Calculated properties

Task: estimate the MACE-MPA-0 (machine-learned potential) result for SO2 (Aea2) (remark: doubtful: it includes the strain energy of another functional's geometry).
Answer: formation energy per atom -1.21 eV atom⁻¹

Task: estimate the HLE16 result for monoclinic BiInSe₂ (Cm, no. 8) (remark: doubtful: so small a gap may close between the k-points).
Answer: calculated VBM–CBM gap 0.07 eV

Q: What does PBEsol give for VAl2Fe (Cmme)?
A: The density of electronic states g(E) within roughly 0.4 eV on either side of the Fermi level is 0.943 states/eV per atom and the energy per atom referenced to the I4/mmm atomic arrangement is -25.70 meV per atom.

Task: estimate the HSE06 result for tetragonal InPd₆V (P4/mmm, no. 123) (at 2.5 gigapascals).
Answer: net magnetization 0.13 μB per atom

Task: estimate the r²SCAN result for titanium(IV) oxide(B) (C2/m, no. 12) (+0.5% uniaxial strain parallel to [100]) (remark: doubtful).
Answer: direction-averaged hole mass mh (harmonic mean) 3.850 m₀
In the lab, unstrained TiO2 (anatase, I41/amd) shows a hole mass of 0.8 m_e (298 K).

Task: estimate the PBEsol result for rhombohedral C₂Ge₅Si₆Sn (R3m, no. 160) (at 4.5 gigapascals).
Answer: mean atomic volume 18.0 Å3/atom

Q: What does PBEsol give for cubic AsRh₄Sb₃Ti₄ (P4̄3m, no. 215)?
A: The calculated minimum vertical band gap is 0.743 eV.

Q: What does vdW-DF2 give for InGaAl4Sb4P2 (Cm) (on the lattice of InGaAl4Sb4As2) (remark: doubtful: the gap is so narrow that the bands may be crossed or inverted)?
A: The calculated VBM–CBM gap is 0.04 eV.

Q: What does PBEsol give for monoclinic Ge₂K₂PbTe₄ (C2/m, no. 12)?
A: The formation energy per atom is -0.46 eV atom⁻¹.

Task: estimate the HSE06+D3(BJ) result for triclinic O₇P₄Se (P1̄, no. 2) (at 6 gigapascals).
Answer: calculated minimum vertical band gap 3.966 eV

Task: estimate the HSE12s result for hexagonal Ca₃O₃Ta₂Te₄ (P6₃, no. 173).
Answer: calculated VBM–CBM gap 0.00 eV

Q: What does PBEsol+DMFT give for tetragonal Co₂NbSi₄Ta (P4̄m2, no. 115)?
A: The max. long-lived d moment (PM state) is 0.287 μB, the largest equal-time local magnetic moment of any d shell is 1.701 μB and the quasiparticle mass enhancement factor m*/mb is 1.348.